DFT results

VB2O4 (C2/c) was studied in r²SCAN+U, where its maximum local moment m_max equals 2.18 μB, its saturation magnetisation μ_0M_s equals 0.00 T and its energy advantage of parallel spin alignment over the best alternative arrangement equals -231 meV per magnetic atom. Pb2TiPoO6 (R3m) was studied in HSE06, of the electrons alone, at long wavelengths, where its birefringence equals 0.166 and its optical index n equals 2.373. CsRbHf6O13 (Cm) was studied in HSE06, where its computed E_gap equals 6.05 eV. Within r2SCAN, ZnGaSnAs3 (4 0 1) (C2221) is found to have a specific surface energy of 0.75 J/m^2. Within phonons alone in PBEsol, at 300 K, ScMg9N2 (R3m) is found to have an electron MFP at room temperature of 16.7 nm. Within r2SCAN, the (0001) surface of Y2O3 (R-3) is found to have a specific surface energy of 1.37 J/m^2. When Y2O3 (cubic, Ia-3) is measured, the mean surface energy is 1.66 J/m² (surface enthalpy). Within Boltzmann equation in r²SCAN+rVV10, with Sc's mass set to 89, ScIn17N18 (R3m) (temperature: 300, grain: 20, mass of: Sc, mass: 89.0) is found to have a four-phonon scattering fraction for heat-carrying modes at room temperature from the Boltzmann transport equation with r2SCAN and an altered atomic mass for one element of 8.4 %, a mean free path Λ50 at which the normalized cumulative κ_lat reaches 0.5 (r²SCAN BTE, one element's mass modified, T = 300 K) of 293.9 nm, a κL along a at room temperature (BTE, r2SCAN, one element's mass modified) of 67.28 W/(m K), a b-axis lattice thermal conductivity at room temperature (BTE, r2SCAN) with the atomic mass of one element changed of 67.28 W/(m K), a κL along c at room temperature (r2SCAN BTE, mass of one atomic species changed) of 80.88 W/(m K) and an orientationally averaged lattice thermal conductivity κ_lat with boundary scattering in 20 nm grains and the mass of one element changed (r²SCAN-BTE, T = 300 K) of 8.95 W/(m K). Within r2SCAN, Ta2VRe2 (P4/mmm) is found to have a net magnetization of 0.00 μB/atom. KSnSb (P63mc) (carriers: electrons) was studied in PBEsol, with HSE06's band energies, where its acoustic phonon contribution to electron resistivity (to the nearest 5%) equals 20 % and its m*_DOS (electrons, HSE06 bands) equals 0.84 m0. Ta10Sb5As2I (Pm) was studied in r²SCAN+rVV10, where its ρ equals 12.29 g/cc, its E_compound − E_competing phases equals 121 meV atom⁻¹, its cohesion energy equals 6.05 eV atom⁻¹ and its density of states at the Fermi level equals 0.36 per eV per atom. Within r²SCAN+rVV10, K5InSe4 (Pbca) is found to have a net magnetization of 0.00 μB/atom. Within r2SCAN, Mn2Ru4N (P-3m1) is found to have a formation energy from the elements of -0.18 eV atom⁻¹.